SevenNet-0 (machine-learned potential) predicts that SnGe6Si [I-4] has an atomic volume of 24.6 Å3/atom.